* TiW7 intermetallic (P4/mmm): r²SCAN modulus of elasticity in shear 134 GPa, E 347 GPa, Poisson's ratio (μ) 0.30, D_calc 17.5 g/cm3, bulk modulus of elasticity 291 GPa, universal anisotropy index A^U 0.06
* barium calcium selenide (BaCa4Se5) (C2/m): r²SCAN+rVV10 bulk-to-shear modulus ratio 1.54, longitudinal sound velocity 4.73 km/s, transverse elastic wave velocity v_t 2.79 km/s, average elastic wave velocity v_m 3.09 km/s, Debye temperature T_D 304 K, glass limit of κ_lat 0.63 W m-1 K-1